TiVGa [P4/nmm, no. 129] was studied in DFT-r2SCAN, where its net spin moment equals 0.00 μB per atom. Within DFT-r2SCAN, NbMnSb [F-43m, no. 216] is found to have a net spin moment of 0.33 μB per atom. Within DFT-r2SCAN, V2Fe3Si [P63/mmc] is found to have a net spin moment of 0.00 μB per atom. Zn2MnBr8 [C2/m] was studied in r2SCAN+U+rVV10, where its net spin moment equals 0.27 μB per atom.